r2SCAN meta-GGA predicts that the gold interstitial in baddeleyite-type hafnium dioxide (net spin moment: 0 μB for charge +1, 1 μB for charge 0) (remark: one charge is never the lowest (negative U); such values missed their lab check) has a Franck–Condon shift dFC in charge state +1, from the geometry of charge state 0 of 1.10 eV, a SHR in charge state +1, from the geometry of charge state 0 of 30, an effective phonon energy at charge +1, +1/0 configuration coordinate of 30 meV, a Franck–Condon shift dFC in charge state 0, from the geometry of charge state +1 of 1.13 eV, a SHR in charge state 0, from the geometry of charge state +1 of 33 and an effective phonon energy at charge 0, +1/0 configuration coordinate of 29 meV.
HSE06 hybrid DFT predicts that Mn on Si's site in beta-Si3N4 (P63/m) (net spin 3 μB at charge 0 and 4 μB at charge -1) (remark: such values missed their lab check) has a Franck–Condon shift dFC in charge state 0, from the geometry of charge state -1 of 0.78 eV, a SHR in charge state 0, from the geometry of charge state -1 of 11, an effective phonon energy at charge 0, 0/-1 configuration coordinate of 60 meV, a Franck–Condon shift dFC in charge state -1, from the geometry of charge state 0 of 0.85 eV, a SHR in charge state -1, from the geometry of charge state 0 of 12 and an effective phonon energy at charge -1, 0/-1 configuration coordinate of 60 meV.
HSE06 hybrid DFT predicts that interstitial Ir in 4H-SiC (P63mc) (net spin 1 μB at charge 0 and 0 μB at charge -1) (remark: such values missed their lab check) has a Franck–Condon shift dFC in charge state 0, from the geometry of charge state -1 of 0.52 eV, a SHR in charge state 0, from the geometry of charge state -1 of 17, an effective phonon energy at charge 0, 0/-1 configuration coordinate of 27 meV, a Franck–Condon shift dFC in charge state -1, from the geometry of charge state 0 of 0.55 eV, a SHR in charge state -1, from the geometry of charge state 0 of 18 and an effective phonon energy at charge -1, 0/-1 configuration coordinate of 28 meV.
DD-r²SCAN gives chromium at the silicon position in α-quartz silicon dioxide (P3221) (net spin moment: 2 μB for charge 0, 3 μB for charge -1) (remark: such values missed their lab check) a Franck–Condon shift dFC in charge state 0, from the geometry of charge state -1 of 1.80 eV, a SHR in charge state 0, from the geometry of charge state -1 of 58, an effective phonon energy at charge 0, 0/-1 configuration coordinate of 26 meV, a Franck–Condon shift dFC in charge state -1, from the geometry of charge state 0 of 1.82 eV, a SHR in charge state -1, from the geometry of charge state 0 of 55 and an effective phonon energy at charge -1, 0/-1 configuration coordinate of 29 meV.